Simulation summary

[PET-OMat-S (machine-learned potential)] WCu in P4/nmm: E_form = 0.33 eV atom⁻¹